DFT results

polar orthorhombic hafnium oxide, interstitial In (In_i) diffusion, q=+3 by RPA+ on r2SCAN's orbitals (remark: r2SCAN's barrier changed by +0.53 eV from the smaller supercell to the larger, so it may not be converged in the cell's size; this method missed its lab check) -> E_mig for diffusion along [0 0 1] 2.23 eV
Y3Al5O12 (Ia-3d), Si migration by the interstitial mechanism, garnet, charge +4 by r²SCAN -> migration barrier in all three dimensions 2.01 eV